Formula & Symmetry & System & Method & E$_f$ [eV] \\
\hline
YSc3Al2N6 & P-3m1 & neutral Y vacancy, 48-atom cell, from the pure elements & MACE-MPA-0 (machine-learned potential) & 5.1 \\